First-principles data

FeCo2PdN in P4/mmm; rVV10; computed Eg: 0.00 eV